| Formula | Space group | Functional | Result | observed |
|---|---|---|---|---|
| orthorhombic Cu2GeSe3 | Imm2, #44 | DFT (r2SCAN) | mass per unit volume 5.60 g/cm^3; energy relative to the most stable decomposition products 12 meV/atom; energy of cohesion 3.50 eV atom⁻¹ | density 5.57 g/cm³ |
| FeCoPt | I4mm | DFT (r2SCAN) | mass per unit volume 13.27 g/cm^3; energy relative to the most stable decomposition products 64 meV/atom; energy of cohesion 5.23 eV atom⁻¹; total DOS at the Fermi energy 0.54 per eV per atom | - |